## RhSn₄Y₄ (2 0 1̄) surface (C2/m)
DFT-r2SCAN results
surface energy: 0.8 J/m2

## ordered Mg₀.₅Hg₀.₅Te (R3m)
HSEsol results
net moment: 0.0 μB/atom

## ordered Hg₀.₅Cd₀.₂₅Zn₀.₂₅Se (I4̄)
DFT-HSE06 results
computed least direct gap: 0.83 eV
computed band gap with spin-orbit coupling: 0.70 eV

## ordered Sr₀.₅Ca₀.₅O (I4̄2d)
DFT-r2SCAN results
net moment: 0.0 μB/atom

## FNb₃O₇ (Cmmm)
r2SCAN+rVV10 results
computed band gap: 2.1 eV

## LuZn3As3 (P-3m1)
DFT-r2SCAN results
net moment: 0.0 μB/atom

## gold(I) iodide (AuI) (Cmcm), (0 0 1) facet
r2SCAN+rVV10 results
remark: perhaps lowered by a distortion
surface energy: 0.2 J/m2

## La₄RhTe₃ (Pm3̄m)
r2SCAN+rVV10 results
density: 6.73 g/cm³
energy above competing phases: 167 meV/atom
cohesive energy: 5.19 eV/atom
states at Fermi level: 0.94 per eV per atom

## B₂Cu₃O₆ (0 2 1) surface (Cmmm)
r2SCAN+U+rVV10 results
ionization energy: 6.3 eV

## Mg2As2O7 (P21/c)
an optimally tuned hybrid with spin-orbit coupling results
computed band gap: 7.0 eV

## BiO₆PbRbTe (Pmn2₁)
DFT-HSE06 results
computed band gap: 2.7 eV

## Fe₂HHg₂MgRh₄ (I4/mmm)
DFT-r2SCAN results
density: 11.02 g/cm³
energy above competing phases: 42 meV/atom
cohesive energy: 3.83 eV/atom
states at Fermi level: 0.23 per eV per atom

## Ag8PbMg16CdGa6S32 (P1), (101) surface
DFT-r2SCAN results
remark: may be polar
surface energy: 0.6 J/m2

## Os₃WZr₂ (101̄7) surface (R3̄m)
DFT-r2SCAN results
work function: 3.8 eV

## CoMnSc (Cmcm)
DFT-r2SCAN results
net moment: 1.3 μB/atom

## Hf12Si13 (Pmmn)
DFT-r2SCAN results
elongation of the equilibrium shape: 1.1
flatness of the equilibrium shape: 1.1
mean surface energy of the equilibrium shape: 1.73 J/m²
formation energy of a 5 nm particle: -0.569 eV per atom
sphericity of the equilibrium shape: 0.87

## NaO₂₄TcY₁₁Zr₃ (P1)
r2SCANh results
remark: the magnetic order is undecided
net moment: 0.1 μB/atom

## Mg7Si2As2 (Fd-3m)
r2SCAN+rVV10 results
energy of formation: -0.4 eV/atom

## copper(II) chromate (CuCrO₄) (P1̄)
r2SCAN+U+rVV10 results
shear modulus: 23 GPa
Young's modulus: 58 GPa

## La₂MgN₄Si (P2₁/m)
DFT-HSE06 results
computed least direct gap: 1.87 eV
computed band gap with spin-orbit coupling: 1.83 eV

## lithium antimonate (LiSbO₃) (C2/m)
DFT-r2SCAN results
computed band gap: 3.6 eV

## AsCdGaS₂Zn (P3m1)
G0W0 from r2SCAN (with r2SCAN's spin-orbit coupling added) results
computed least direct gap by G0W0 with spin-orbit coupling: 1.66 eV
computed excess of the least direct gap over the band gap by G0W0 with spin-orbit coupling: 0.00 eV

## In2Ge2O7 (P21/c)
r2SCAN+rVV10 results
energy of formation: -1.9 eV/atom

## gallium arsenate (GaAsO₄) (I4̄)
DFT-r2SCAN results
bulk modulus: 25 GPa